transition-state theory on rev-vdW-DF2//r2SCAN+rVV10 run on bare C54-TiSi2(001), reaction Hf(NMe2)4 → C8H23HfN4* + H* (by C-H scission; Hf(NMe2)4 = tetrakis(dimethylamido)hafnium) at a full inhibitor layer of butanal (bound by butanal → C4H7O* + H*; 3.8 per nm²), less one molecule per cell,, 1.57 nm² cell, gas at 10 Pa (remark: not checked against measurements; a product has no bond to the surface, and might desorb; assumes that the H is carried off; the inhibitors move aside, over an unknown barrier; the slab has a lower form; with estimated vibrations) finished: log10 of the net rate per site in s⁻¹ at 150 °C, for this reaction in the absence of competing ones = -11.4, log10 of the net rate per site in s⁻¹ at 250 °C, for this reaction in the absence of competing ones = -10.6, log10 of the net rate per site in s⁻¹ at 350 °C, for this reaction in the absence of competing ones = -10.1
ωB97M(2) with measured sublimation enthalpies run on reaction Rh(CH2CHCH2)3(g) + 3/4 CH3CH2OH(g) → Rh(s) + 3 CH3CHCH2(g) + 3/4 CH2CO(g) (remark: the same calculation in ωB97M-V missed its lab check) finished: enthalpy change of the reaction at 298 K = -0.27 eV
RPBE run on one Cu atom adsorbed on two epitaxial Cu monolayers constrained to the in-plane lattice of their Co(0001) substrate (remark: the added element's arrangement is assumed) finished: nearest-neighbor Cu distance at the lowest-energy site = 2.43 Å, perpendicular height over the clean surface's highest atom, in the most favorable site = 1.92 Å, Bader charge q in the most favorable site = 0.05 e, abs(ms) of the adatom from Hirshfeld partitioning, lowest-energy adsorption site = 0.02 Bohr magnetons, ΔE(hcp − fcc) = 0.004 eV
HSE06 on r2SCAN+rVV10 geometries run on non-polar orthorhombic (Pbcn) HfO2 with Al on 6.25% of the cation sites and compensating vacancies on 1.56% of the O sites, with the dopants filling adjacent cation planes in turn, normal to the polar phase's b axis, σ = 0, Hf30Al2O63 supercell (remark: not checked against measurements) finished: HOMO energy relative to the polar Pca2_1 phase, anion-aligned = -0.28 eV, ΔE_CBM vs polar Pca21 phase (anion alignment) = -0.18 eV
scalar-relativistic CCSD(T) run on two-atom system of uncharged O and Kr in free space, collision treated classically, repulsive wall only, lowest state found, as a function of relative translational energy (remark: not checked against measurements) finished: transport cross-section σtr at E = 100 eV = 2.59 Å², transport cross-section σtr at E = 300 eV = 1.57 Å², transport cross-section σtr at E = 1000 eV = 0.742 Å², transport cross-section σtr at E = 3000 eV = 0.329 Å²
r2SCAN+rVV10 run on clean Ru(0001) surface, reaction RuO4 → RuO4* (between the inhibitors) at a full inhibitor layer of butanal (bound by butanal → C4H7O* + ½ H2; 3.8 per nm²), surface cell area 1.57 nm² (remark: not checked against measurements; the adsorbed precursor is ionized, so this holds only at about one per cell; the inhibitors move aside, over an unknown barrier; the top may be a constrained point on the way into the layer) finished: surface reaction barrier starting from the adsorbed state = 0.50 eV
RPBE ΔSCF on r2SCAN+rVV10 geometries run on clean Mo(110) surface, surface Mo atom (bonded to H and 10 Mo; level with the adsorbate-free surface's top heavy atom; one of 2 alike) beside reacted HF (split into F (on Mo) and H (on Mo)), surface concentration Γ = 0.89 nm⁻² (remark: its lab check passed, but had no case like this; other products may be lower) finished: BE(Mo 3d5/2) relative to the Fermi edge with single-line experimental calibration = 227.73 eV, ΔBE(Mo 3d5/2) vs. the substrate peak = -0.16 eV
r2SCAN+rVV10 run on wurtzite GaN alloyed with Li and Hf at 4.17% and 8.33% of the cation sites, respectively, cell and ions relaxed to zero stress, single Ga42Hf4Li2N48 SQS cell finished: crystallographic density = 6.453 g/cc, effective polar optical phonon frequency in the plane normal to c = 542 1/cm, ω_eff,∥ of the polar phonons (∥ c) = 506 1/cm